Computed values

| formula | case | theory | remark | ¹⁷O C_Q [MHz] |
|---|---|---|---|---|
| low-density a-InGaZnO4 (ρ = 4.75 g/cm³) | O atom (bonded to 2 In, 1 Ga and 1 Zn; 3.16 Å from the defect) at an O vacancy holding one H (charge -1; as H on metal; the missing O was bonded to 2 In and 1 Zn; nearest metals Zn at 1.8 Å, In at 2.3 Å, In at 2.3 Å, Ga at 3.2 Å and Ga at 3.7 Å) | LAK on r2SCAN geometries | such values missed their lab check; a learned potential made the glass; metals trap two of the electrons, and in HSE06 such forms are almost never as stable as charge +1 | -1.77 |
| In-Ga-Zn oxide (amorphous, 2:1:1 metal atomic ratio) | O atom (bonded to 3 In; 3.85 Å from the defect) at interstitial H (charge -1; as a hydroxyl; nearest metals Zn at 2.5 Å, Zn at 2.6 Å, Ga at 2.7 Å, In at 2.8 Å and Ga at 3.0 Å) | HSE06 on r2SCAN geometries | such values missed their lab check; a learned potential made the glass; the structure isn't a minimum in HSE06; metals trap two of the electrons, and in HSE06 such forms are almost never as stable as charge +1; includes a lasting rearrangement of the glass | 5.99 |